DFT results

Compound; Space group; Functional; Remark; Result
MoOF3; P42/mnm, No. 136; r2SCAN+rVV10; the magnetic order is undecided; "largest local moment 0.53 μB; saturation magnetization 0.18 T; magnitude of the spin polarisation P at the Fermi energy 100 %; min(E_non-FM) − EFM 0.0 meV per magnetic atom"
RhOCl; Pmmn, No. 59; r2SCAN+rVV10; -; E_f -0.85 eV per atom
Cu5O2(SeO3)2Cl2; P-1, No. 2; DFT (r2SCAN); -; "calculated density 4.60 g/cm^3; energy above the convex hull of competing phases -11 meV per atom; cohesive energy per atom 3.72 eV per atom"
Sr2CoO2Cl2; I4/mmm; r2SCAN+rVV10; -; E_f -2.52 eV per atom
TlBi2O4I; P4/mmm, No. 123; optB86b-vdW; -; "calculated density 9.07 g/cm^3; energy above the convex hull of competing phases 17 meV per atom"
NpPtSb; F-43m, No. 216; r2SCAN+rVV10; -; cell volume per atom 24.6 Å3/atom
KAg2MoF6; Fm-3m, No. 225; r2SCAN+U; -; E_f -2.00 eV per atom
CoPd2H2; I4/mmm, No. 139; DFT (PBE); -; net spin moment 0.00 μB per atom